{"formula": "C2H5(a) → C2H4(a) + H(a) on the Pt(111) facet", "xc": "RPBE//rev-vdW-DF2", "remark": "not checked against measurements", "reaction energy at infinite separation of the adsorbed species [eV]": -0.06}
{"formula": "an antiparallel bilayer of HfSe2 in AbC CbA stacking", "case": "at -4% biaxial strain, sites lettered from the bottom, anions in capitals", "xc": "LDA", "remark": "not checked against measurements; rough, as the gap is nearly or fully closed", "relative stacking energy (AbC AcB set to zero) [meV per unit cell]": 56.12, "interlayer distance between facing atomic planes [angstrom]": 3.425}
{"formula": "non-polar orthorhombic (Pbcn) HfO2 with In on 12.5% of the cation sites and Nb on 12.5% of the cation sites", "case": "stress-free, one quasi-random Hf24In4Nb4O64 cell", "xc": "r2SCAN+rVV10", "remark": "not checked against measurements", "total energy difference with respect to the polar Pca2_1 polymorph [meV per formula unit]": 28.4}
{"formula": "H_i in amorphous InGaZnO4 with a low mass density of 5.24 g/cm³", "case": "hydroxyl form, q = +1, O bound to Zn/In at 1.96/2.13 Å, next-closest O to H 2.39 Å away", "xc": "r2SCAN", "remark": "a learned potential made the glass; this method's wavenumbers just missed their lab check", "O-H stretching vibration wavenumber without anharmonic correction [1/cm]": 3762, "O–H bond length [angstrom]": 0.966, "net atomic charge of H from Bader analysis [e]": 0.60}
{"formula": "EtSH adsorbed on fluorinated β-Ga2O3(010), with 2.9 terminal F and 8.7 bridging F per nm²", "case": "coverage 0.73 per nm², intact", "xc": "r2SCAN+rVV10", "remark": "the surface is metastable, as it has a lower form; a bond of the surface opens", "d_min(S_ads-Ga_surf) [angstrom]": 2.36, "shortest H···F hydrogen-bond distance (adsorbate S-H donor) [angstrom]": 1.99, "maximum change in S–C bond length upon adsorption [angstrom]": 0.015, "maximum change in S–H bond length upon adsorption [angstrom]": 0.010}
{"formula": "tetragonal (P42/nmc) ZrO2 with uncompensated O vacancies on 3.12% of the O sites", "case": "lattice-matched to the (001) plane of the polar phase at 0% biaxial strain, in its own lowest-energy orientation, Zr32O62 supercell", "xc": "LDA", "remark": "not checked against measurements", "shortest pseudocubic lattice parameter [angstrom]": 5.011, "intermediate pseudocubic lattice parameter [angstrom]": 5.017, "largest of the three pseudocubic cell lengths [angstrom]": 5.212}
{"formula": "surface reaction NH3(a) → NH2(a) + H(a) on the Si termination of HfSi(210) (unit cell axes b < c < a)", "xc": "harmonic transition-state theory on RPBE//rev-vdW-DF2", "log10 of the forward rate coefficient in s⁻¹ at 200 °C": 0.7, "log10 of the forward rate coefficient in s⁻¹ at 300 °C": 2.7, "log10 of the forward rate coefficient in s⁻¹ at 400 °C": 4.1, "log10(k_rev/s⁻¹) at 300 °C, per site at unit coverages": 7.2, "common logarithm of the reaction probability per molecule striking the surface from the gas at 300 °C": -5.4}
{"formula": "amorphous In-Ga-Zn-O (In:Ga:Zn = 3:2:1)", "case": "O atom (bonded to 3 In and 1 Ga; 3.71 Å from the defect) at interstitial H (charge -1; as a hydroxyl; nearest metals Zn at 2.6 Å, Ga at 2.6 Å, In at 2.8 Å, Ga at 2.9 Å and Zn at 3.3 Å)", "xc": "r2SCAN", "remark": "such values missed their lab check; a learned potential made the glass; metals trap two of the electrons, and in HSE06 such forms are almost never as stable as charge +1; includes a lasting rearrangement of the glass", "NQCC C_Q for ¹⁷O [MHz]": -1.52, "quadrupole asymmetry parameter η": 0.77}
{"formula": "rutile SnO2", "sg": "P42/mnm", "case": "N on O's site next to Zn on Sn's site, charge +3", "xc": "r2SCAN", "atoms-in-molecules (AIM) charge of one oxygen atom 3.3 Å from the defect's center [e]": -1.25, "O Bader charge (mean of 2 atoms, 3.4 Å from defect centre) [e]": -1.25, "atoms-in-molecules (AIM) charge of one oxygen atom 3.5 Å from the defect's center [e]": -1.27, "atoms-in-molecules (AIM) charge of one tin atom 3.5 Å from the defect's center [e]": 2.50, "atoms-in-molecules (AIM) charge of one tin atom 3.7 Å from the defect's center [e]": 2.56, "atoms-in-molecules (AIM) charge of one oxygen atom 3.7 Å from the defect's center [e]": -1.29}
{"formula": "monoclinic hafnium oxide", "case": "Ti_Hf–V_O center, charge -2, spin 1, on the O site with 4 Hf at a mean 2.20 Å, about C1 symmetry, nucleus: Hf with 7 O at 2.04 to 2.27 Å, 3.37 Å from the atom with the most spin", "xc": "DD-PBE0 on HSE06 geometries", "spin density integrated over the atom's Voronoi cell [electrons]": 0.013}
{"formula": "tetragonal (P42/nmc) ZrO2 with Ca on 3.12% of the cation sites and Nb on 6.25% of the cation sites", "case": "stress-free, one quasi-random Zr29Nb2CaO64 cell", "xc": "r2SCAN", "remark": "the same calculation in r2SCAN+rVV10 missed its lab check", "mean static dielectric constant at fixed strain": 52.7, "smallest principal component of the clamped static dielectric tensor": 19.6, "intermediate principal clamped static permittivity ε^S": 65.6, "largest principal low-frequency dielectric constant, clamped (fixed strain)": 72.9}
{"formula": "wurtzite GaN", "sg": "P63mc", "case": "As on Ga's site, net spin 0 μB at charge +2 and 1 μB at charge +1", "xc": "DD-r2SCAN", "remark": "one charge is never the lowest (negative U); from an extrapolated curve; such barriers missed their lab check, and real ones can be far lower", "classical electron capture barrier at charge +2 from the configuration coordinate diagram [eV]": 0.10, "nonradiative electron capture barrier in the Marcus approximation, charge state +2 before capture [eV]": 0.13, "hole capture barrier from Marcus theory (initial charge state +1) [eV]": 0.59}
{"formula": "gas-phase reaction Hf(OMe)4(PMe3) → Hf(OMe)4 + PMe3", "xc": "a collision-limit estimate on CCSD(T)//PBE0-D3(BJ)", "remark": "not checked against measurements", "upper-limit estimate of log10(k∞ / s⁻¹) at T = 200 °C": 12.4}
{"formula": "an isolated pair of neutral Sc and Zn atoms", "case": "lowest electronic state found, spin-unrestricted", "xc": "scalar-relativistic r2SCAN", "number of spin-up minus spin-down electrons with the atoms 0.5 Å apart": 1, "number of spin-up minus spin-down electrons with the atoms 0.6 Å apart": 3, "number of spin-up minus spin-down electrons with the atoms 0.7 Å apart": 3, "number of spin-up minus spin-down electrons with the atoms 0.8 Å apart": 3, "number of spin-up minus spin-down electrons with the atoms 0.9 Å apart": 3, "number of spin-up minus spin-down electrons with the atoms 1 Å apart": 3}
{"formula": "gas-phase fragmentation reaction [SeO2(OH)2]⁺ → [OH]⁺ + SeO2(OH)", "xc": "ωB97M-V//ωB97X-D3(BJ)", "remark": "not checked against measurements", "ΔE_diss(0 K) [eV]": 4.48}
{"formula": "amorphous Si3N4 with surface densities of 4.3 NH2 and 4.3 NH per nm²", "case": "reaction N-H* + MoO2Br2 → N-MoO2Br* + HBr at a full inhibitor layer of acetylacetone (enol) (bound by Hacac + NH2* → C5H7O2* + NH3; 3.4 per nm²), supercell area 1.16 nm², p_gas = 10 Pa", "xc": "transition-state theory on rev-vdW-DF2//r2SCAN+rVV10", "remark": "not checked against measurements; a higher saddle may lie on the way; an unconfirmed saddle; its edge-sharing tetrahedra may be unusually reactive; one patch of a glass that a learned potential made; other bonds change too; the slab has a lower form; with estimated vibrations", "base-10 logarithm of the reverse rate coefficient in s⁻¹ at 400 °C": 4.7}
{"formula": "N dangling bond (backed by two Ga and one Al) near the interface of Si3N4 on the polar faces of Al0.25Ga0.75N", "case": "1.0 Å into the Al0.25Ga0.75N from interface 2, the N face, (000-1), of Al0.25Ga0.75N against Si3N4, total charge 0, reaction: N• + H2 → N-H + H", "xc": "r2SCAN+rVV10", "remark": "one path at one site in one model; the bonds that change differ from those named; the released atom ends up bonded, not free; an end point may not be fully relaxed; not checked against measurements", "reaction energy from isolated reactants to isolated products [eV]": 0.53}
{"formula": "amorphous In-Ga-Zn oxide (In:Ga:Zn = 2:1:3)", "case": "O atom (neighbours Zn at 2.01 Å (which has 4 O), In at 2.18 Å (4 O), In at 2.22 Å (5 O), In at 2.25 Å (6 O); 3.3 Å from the defect) at an O vacancy (charge +1; the missing O was bonded to 2 In and 2 Zn; nearest metals Zn at 2.0 Å, In at 2.1 Å, In at 2.4 Å, Zn at 2.8 Å and In at 3.4 Å)", "xc": "HSE06 on r2SCAN geometries", "remark": "a learned potential made the glass; it may ionize in a larger cell; this form is never the stable one in HSE06", "local s spin magnetization inside the PAW sphere [electrons]": 0.014, "p-projected spin density integrated over the atomic PAW sphere [electrons]": 0.052}
{"formula": "gaseous MoH2Cl", "case": "name: chlorodihydridomolybdenum", "xc": "binary-encounter-Bethe (BEB) theory on Hartree-Fock orbitals with an ωB97M-V threshold", "remark": "not checked against measurements; Hartree-Fock's electronic state may differ from DFT's", "total EI cross section (70 eV) [Å²]": 8.99, "total EI cross section (100 eV) [Å²]": 8.63, "total EI cross section (200 eV) [Å²]": 6.75, "total EI cross section (500 eV) [Å²]": 3.93, "total EI cross section (1000 eV) [Å²]": 2.37}
{"formula": "abstraction reaction SiH4 + H → SiH3 + H2 in the gas phase", "xc": "ωB97X-D3(BJ)", "d(H–H) of the new bond in the second product [angstrom]": 0.76, "MBO(H–H) for the new bond in product 2": 1.00}
{"formula": "H-Si(100) surface (2×1, 1 H on each dimer atom)", "case": "etch step (*O)(*Si)(*SiH)SiF + HF(g) + H2O(g) → (*O)(*SiH)SiF2 + *SiH + H2O(g) (HF breaking the Si-Si back bond, with H2O as the proton's relay; O inserted in one of its back bonds), simulation box with 1.18 nm² in-plane area", "xc": "r2SCAN+rVV10", "remark": "not checked against measurements", "E(slab with both reactants co-adsorbed) − E(slab) − ΣE(isolated molecules) [eV]": -0.94, "E(separated products) − E(separated reactants) [eV]": -1.54, "reaction energy before product desorption (relative to isolated reactants) [eV]": -1.88, "desorption energy of the gas-phase product [eV]": 0.34}
{"formula": "CH3C(CH)CHC(CH3)CH2O* + O* -> CH3C(C)CHC(CH3)CH2O* + OH* on Ru (0001)", "xc": "rev-vdW-DF2", "TS C···H distance (bond cleavage) [angstrom]": 1.49, "length of the forming H-O bond in the transition state [angstrom]": 1.29, "abs(ν_imag) at the TS, rigid slab [1/cm]": 1601, "net QTAIM charge on the adsorbate in the transition state [e]": -1.74, "zero-point energy contribution to the forward activation barrier [eV]": -0.13}
{"formula": "gaseous CFBr3", "case": "name: tribromofluoromethane", "xc": "ωB97X-D3(BJ)", "vibrational zero-point energy [eV]": 0.266, "minimum harmonic frequency ω_min [1/cm]": 153, "highest ν_harm [1/cm]": 1112}
{"formula": "4H-SiC(000-1) with one C–H bond at every outermost C atom", "case": "band of the C-H stretch of CH bonded to three Si (12 modes per cell), computational cell 1.0 nm² in area", "xc": "rev-vdW-DF2", "⟨d⟩ of the stretching bonds [angstrom]": 1.112}
{"formula": "monoclinic P21/c ZrO2 with 3.12% Ca substitution on the cation sublattice and, on the O sublattice, 1.56% charge-compensating plus 3.12% uncompensated vacancies", "case": "fully relaxed, single Zr31CaO61 SQS", "xc": "r2SCAN+rVV10", "remark": "only r2SCAN+rVV10 found the lowest electronic state", "average QTAIM atomic charge of Ca [e]": 1.50, "average QTAIM atomic charge of Zr [e]": 2.60, "average QTAIM atomic charge of O [e]": -1.35}
{"formula": "gaseous Ge(SiH3)4⁻", "case": "doublet, anion of: tetrakis(silyl)germane", "xc": "ωB97X-D3(BJ)", "stockholder (Hirshfeld) charge on Ge [e]": -0.16, "least positive Hirshfeld charge on one silyl ligand [e]": -0.26, "most positive Hirshfeld charge on one silyl ligand [e]": -0.16, "net Hirshfeld spin population at the Ge site": 0.27, "lowest Hirshfeld spin population on one silyl ligand": 0.03, "highest Hirshfeld spin population on one silyl ligand": 0.34}
{"formula": "an adlayer of atomic Zn on Rh(111)", "case": "1.01 nm² cell", "xc": "rev-vdW-DF2", "Φ at 1.0 adsorbates per nm² [eV]": 5.01, "mean net charge per adsorbate from Bader analysis, coverage 1.0 per nm² [e]": 0.32, "Φ at 15.9 adsorbates per nm² [eV]": 4.66, "mean net charge per adsorbate from Bader analysis, coverage 15.9 per nm² [e]": 0.15, "Φ at 18.9 adsorbates per nm² [eV]": 4.47, "mean net charge per adsorbate from Bader analysis, coverage 18.9 per nm² [e]": 0.11}
{"formula": "gas-phase reaction Al(C2H5)2(CH3O) → AlH(C2H5)(CH3O) + C2H4", "xc": "ωB97M(2)//PBE0-D3(BJ)", "remark": "the same calculation in ωB97M-V missed its lab check", "reaction enthalpy ΔrH at T = 298 K [kJ mol⁻¹]": 119.4}
{"formula": "amorphous In-Ga-Zn-O (In:Ga:Zn = 2:1:1)", "case": "12 O atoms (those within 4 Å of the defect) at an O vacancy (charge 0; the missing O was bonded to 3 In and 1 Ga; nearest metals In at 1.8 Å, Ga at 1.9 Å, In at 2.6 Å, In at 3.4 Å and In at 3.6 Å)", "xc": "r2SCAN", "remark": "not checked against measurements; a learned potential made the glass", "mean O 1s ΔBE (initial state, same atoms, defective minus defect-free) [eV]": 0.02}
{"formula": "AlH(SH)⁻ + H dissociation channel of electron attachment to an isolated AlH2(SH) molecule", "xc": "B2GP-PLYP-D3(BJ)//ωB97X-D3(BJ)", "remark": "not checked against measurements", "thermodynamic threshold energy at 0 K [eV]": 2.05}
{"formula": "molybdenum (Mo)", "sg": "Im-3m", "case": "interstitial O paired with F sitting off-centre in the Mo vacancy, supercell with 108 lattice sites", "xc": "r2SCAN", "distance between the fluorine and oxygen atoms in the most energetically favorable arrangement found [angstrom]": 2.43}
{"formula": "barium copper antimonide BaCu2Sb2", "sg": "P4/nmm", "case": "r2SCAN-optimized geometry", "xc": "PBEsol", "average carrier speed at the Fermi level [×10⁵ m/s]": 7.75}